Calculated properties

At the PET-OMat-S (machine-learned potential) level, SrAg₅ [#191] shows a formation energy of -0.2 eV per atom. At the HSE06 level, TaNi3Al2 [P4/mmm] (remark: doubtful: it includes the strain energy of another functional's geometry) shows a formation energy of -0.5 eV per atom.